Calculated properties

amorphous InGaZnO4 (cooled at 270 K/ps), O atom (bonded to 1 Ga and 3 Zn; 2.98 Å from the defect) at interstitial H (charge -1; as H on metal; nearest metals Zn at 1.7 Å, In at 1.8 Å, Zn at 2.9 Å, Ga at 3.2 Å and In at 3.4 Å) / HSE06 on r²SCAN geometries (remark: such values missed their lab check; a learned potential made the glass; usually not the lowest form at this charge; includes a lasting rearrangement of the glass; the sign means little, as η is near 1) / ¹⁷O NMR quadrupolar coupling parameter C_Q 2.84 MHz